First-principles data

DFT-r2SCAN run on alumina [R-3] finished: hole eff. mass (ab plane) = 3.0 m₀, hole effective mass along the c axis = 2.1 m₀
DFT-r2SCAN run on TmRuB2 [Pnma] (remark: metallic, and in good metals electrons carry most of the heat) finished: B/G ratio = 1.66, longitudinal sound velocity = 6.02 km s⁻¹, sound velocity v_T (shear mode) = 3.48 km s⁻¹, mean acoustic wave velocity = 3.86 km s⁻¹, Debye characteristic temperature = 502 K, κ_ph,min = 1.4 W/(m·K)
r2SCAN+U run on FrPu2Cl6 [C2/m] finished: magnetic polarization J = 0.35 T
DFT-r2SCAN run on La2Cu3Ga4Al [P-4m2] finished: imaginary dielectric function ε_2 (interband only) at 0.5 eV = 62, imaginary dielectric function ε_2 (interband only) at 0.75 eV = 34, imaginary dielectric function ε_2 (interband only) at 1 eV = 25, imaginary dielectric function ε_2 (interband only) at 1.25 eV = 20, imaginary dielectric function ε_2 (interband only) at 1.5 eV = 18, imaginary dielectric function ε_2 (interband only) at 2 eV = 18
DFT-r2SCAN run on CaCo2In9 [P6/mmm] finished: average volume per atom = 22.8 Å^3/atom
DFT-r2SCAN run on Nb5Co [Cmmm] finished: (ρλ)_max (worst transport axis) = 9.56 ×10⁻¹⁶ Ω m², spin polarisation of the current = -17 %
r2SCAN+rVV10 run on CaGaBi2 [P4/nmm] finished: band center ε_6p − E_F of occupied Bi states = -2.73 eV
DFT-r2SCAN run on MgPd2CuH [P4/mmm] finished: average partial charge on magnesium by Bader partitioning = 1.59 e, average partial charge on palladium by Bader partitioning = -0.73 e, average partial charge on copper by Bader partitioning = 0.00 e, average partial charge on hydrogen by Bader partitioning = -0.15 e